Computed values

FeMn2 in C2/m by BEEF-vdW -> density of states within about 0.2 eV of the Fermi level 1.177 states/eV per atom
Nb5Se4 in I4/m, Ta substituting for Nb (12-fold site), 1 in 15 by hybrid DFT (HSE06) -> substitution energy 0.27 eV
ZrWMo2S8 in P-6m2, neutral S vacancy (site 2 of 4), 36-atom cell by rVV10 -> density of states within about 0.4 eV of the Fermi level 0.187 states/eV per atom
α″-Fe8N, (1 0 1) face, 4.1 Å thick by hybrid DFT (HSE06) -> calculated band gap 0.00 eV
FeNi7 in P-6m2, Ag substituting for Ni (site 1 of 4), 14.3% Ag by PBEsol+DMFT -> largest lasting moment of a d shell in the paramagnet 2.166 μB, largest instantaneous moment of a d shell 2.544 μB
Ni5Pt4Fe3 in P-4m2, neutral Pt vacancy (next to 4 Fe and 8 Ni), cell size N_atoms = 48 by DFT (r2SCAN) -> density of states within about 0.4 eV of the Fermi level 0.594 states/eV per atom, spin polarisation near the Fermi level -52.92 %, net spin moment of the cell 61.15 μB, largest spin moment on one atom 3.430 μB
Ni9Pt2Co in P4/mmm, Mn replacing Pt, site fraction 1/8 by DFT (r2SCAN) -> substitution energy -0.41 eV
GaAl2Zn3Au3Ti3 in P-1 by DFT (r2SCAN) -> formation energy -0.40 eV per atom
PtS2Cl2 in C2/m by rVV10 -> volume 21.3 Å³ per atom
PuH3 in P63/mmc, Y substituting for Pu, 1 in 6 by DFT (r2SCAN) (remark: not the ground state) -> density of states within about 0.4 eV of the Fermi level 0.298 states/eV per atom, spin polarisation near the Fermi level 94.97 %, net spin moment of the cell 24.98 μB, largest spin moment on one atom 4.916 μB
NiZr4S8 in C2/m, (1 0 0) face, 12.5 Å thick by DFT (PBEsol) -> surface energy 1.48 J/m²
γ-MoCuO4, N replacing O (site 6 of 12), site fraction 1/24 by SOGGA (remark: doubtful) -> calculated widest gap near the Fermi level 0.953 eV
Zr2TeSe in Pmc21 by vdW-DF-cx (remark: doubtful: the cell and its end members may not have kept one structure) -> energy of mixing from ZrTe and ZrSe in the Pnma structure 55.90 meV/atom
In2AgAu2 in Pmmn, (1 0 0) face, 9.2 Å thick by WC -> density of states within about 0.2 eV of the Fermi level 0.340 states/eV per atom
In2NiPd9 in P4/mmm, Ag replacing Pd (site 3 of 4), site fraction 1/18 by DFT (LDA) -> density of states within about 0.4 eV of the Fermi level 1.067 states/eV per atom
Co2Fe7 in P-3m1, Al replacing Fe (next to 4 Co and 4 Fe), site fraction 1/28 by DFT (r2SCAN) (remark: doubtful) -> substitution energy -0.51 eV